With BEEF-vdW, we obtain for a (110) slab of Ti₄IrCu (about 8 Å thick, with Au for the outermost Cu) a theoretical VBM–CBM gap of 0.0 eV.
With rMS-RPBEl, we obtain for Mg4Co [C2/c] (remark: doubtful: it includes the strain energy of another functional's geometry) a heat of formation of 0.1 eV atom⁻¹.
Calculations on a neutral silicon antisite on the iron site (site 1 of 2) in LaFe₂Si [R3m] (32-atom cell, from the pure elements) with PBEsol yield a formation enthalpy of -1.1 eV.
With r2SCAN, we obtain for the (100) surface of NpOs2Si2 [I4/mmm] (6.2 Å film) (remark: doubtful: the cell isn't fully relaxed) a workfunction of 4.3 eV.